Simulation summary

[r2SCAN + spin-orbit coupling] orthorhombic magnesium silicon diphosphide (Pna21), mobile holes (h⁺): Seebeck coefficient at 600 K (doping 1e+18 per cm³) = 600 μV/K, Seebeck coefficient at 600 K (doping 1e+19 per cm³) = 404 μV/K, Seebeck coefficient at 600 K (doping 1e+20 per cm³) = 229 μV/K, Seebeck coefficient at 600 K (doping 1e+21 per cm³) = 130 μV/K
[r2SCAN + spin-orbit coupling] trigonal Ca1 O8 Zn7 (P3m1), mobile holes (h⁺): Seebeck coefficient at 600 K (doping 1e+18 per cm³) = 777 μV/K, Seebeck coefficient at 600 K (doping 1e+19 per cm³) = 579 μV/K, Seebeck coefficient at 600 K (doping 1e+20 per cm³) = 382 μV/K, Seebeck coefficient at 600 K (doping 1e+21 per cm³) = 194 μV/K
[r2SCAN + spin-orbit coupling] Mg2TeS (R3m), electrons: Seebeck coefficient at 600 K (doping 1e+18 per cm³) = -414 μV/K, Seebeck coefficient at 600 K (doping 1e+19 per cm³) = -223 μV/K, Seebeck coefficient at 600 K (doping 1e+20 per cm³) = -78 μV/K
[HSE06 + spin-orbit coupling] Mg3Hg2Se5 (I-4m2), electrons: Seebeck coefficient at 600 K (doping 1e+18 per cm³) = -352 μV/K, Seebeck coefficient at 600 K (doping 1e+19 per cm³) = -170 μV/K, Seebeck coefficient at 600 K (doping 1e+20 per cm³) = -52 μV/K
[HSE06 + spin-orbit coupling] monoclinic Ba1 O3 Sn2 (C2/c), mobile holes (h⁺): Seebeck coefficient at 600 K (doping 1e+18 per cm³) = 616 μV/K, Seebeck coefficient at 600 K (doping 1e+19 per cm³) = 418 μV/K, Seebeck coefficient at 600 K (doping 1e+20 per cm³) = 223 μV/K, Seebeck coefficient at 600 K (doping 1e+21 per cm³) = 65 μV/K
[HSE06 + spin-orbit coupling] rhombohedral Cd4 Mg1 Te5 (R3m), mobile holes (h⁺): Seebeck coefficient at 600 K (doping 1e+18 per cm³) = 538 μV/K, Seebeck coefficient at 600 K (doping 1e+19 per cm³) = 342 μV/K, Seebeck coefficient at 600 K (doping 1e+20 per cm³) = 163 μV/K, Seebeck coefficient at 600 K (doping 1e+21 per cm³) = 60 μV/K
[HSE06 + spin-orbit coupling] monoclinic Cl1 O4 Sb3 (P2/c), mobile holes (h⁺): Seebeck coefficient at 600 K (doping 1e+18 per cm³) = 759 μV/K, Seebeck coefficient at 600 K (doping 1e+19 per cm³) = 561 μV/K, Seebeck coefficient at 600 K (doping 1e+20 per cm³) = 363 μV/K, Seebeck coefficient at 600 K (doping 1e+21 per cm³) = 166 μV/K
[r2SCAN + spin-orbit coupling] orthorhombic Cu2 Ge1 Hg1 S2 Te2 (Fmm2), mobile holes (h⁺) (remark: The undoped crystal's own electrons and holes change the coefficient by 10 μV/K or more up to 10²⁰ per cm³ at 300 K, up to 10²⁰ at 600 K and up to 10²¹ at 900 K, and the second set's often at heavier doping and lower temperature too. Those values, of which some even have their sign reversed, hang on the overlap, and on giving electrons and holes the same relaxation time. r2SCAN can close a real gap. HSE06 gives these bands a gap of 0.40 eV): Seebeck coefficient at 600 K (doping 1e+18 per cm³) = -19 μV/K, Seebeck coefficient at 600 K (doping 1e+19 per cm³) = -3 μV/K, Seebeck coefficient at 600 K (doping 1e+20 per cm³) = 120 μV/K, Seebeck coefficient at 600 K (doping 1e+21 per cm³) = 122 μV/K
[r2SCAN + spin-orbit coupling] cubic Li2 Mg1 Pb1 (Fm-3m), mobile holes (h⁺) (remark: The undoped crystal's own electrons and holes change the coefficient by 10 μV/K or more up to 10²¹ per cm³ at 300 K, up to 10²¹ at 600 K and up to 10²¹ at 900 K, and the second set's often at heavier doping and lower temperature too. Those values hang on the overlap, and on giving electrons and holes the same relaxation time. r2SCAN can close a real gap. HSE06 gives these bands no gap): Seebeck coefficient at 600 K (doping 1e+18 per cm³) = 3 μV/K, Seebeck coefficient at 600 K (doping 1e+19 per cm³) = 3 μV/K, Seebeck coefficient at 600 K (doping 1e+20 per cm³) = 3 μV/K, Seebeck coefficient at 600 K (doping 1e+21 per cm³) = 3 μV/K
[r2SCAN + spin-orbit coupling] defect chalcopyrite zinc aluminum selenide, mobile holes (h⁺): Seebeck coefficient at 600 K (doping 1e+18 per cm³) = 722 μV/K, Seebeck coefficient at 600 K (doping 1e+19 per cm³) = 524 μV/K, Seebeck coefficient at 600 K (doping 1e+20 per cm³) = 330 μV/K, Seebeck coefficient at 600 K (doping 1e+21 per cm³) = 158 μV/K
[HSE06 + spin-orbit coupling] trigonal O6 Rh1 Te1 Y1 (P-31c), mobile holes (h⁺) (remark: The holes are so heavy that they may hop rather than move in bands, which the calculation assumes): Seebeck coefficient at 600 K (doping 1e+18 per cm³) = 856 μV/K, Seebeck coefficient at 600 K (doping 1e+19 per cm³) = 657 μV/K, Seebeck coefficient at 600 K (doping 1e+20 per cm³) = 459 μV/K, Seebeck coefficient at 600 K (doping 1e+21 per cm³) = 259 μV/K
[r2SCAN + spin-orbit coupling] monoclinic F8 Ge1 Sr2 (C2/m), electron carriers: Seebeck coefficient at 600 K (doping 1e+18 per cm³) = -536 μV/K, Seebeck coefficient at 600 K (doping 1e+19 per cm³) = -339 μV/K, Seebeck coefficient at 600 K (doping 1e+20 per cm³) = -157 μV/K, Seebeck coefficient at 600 K (doping 1e+21 per cm³) = -44 μV/K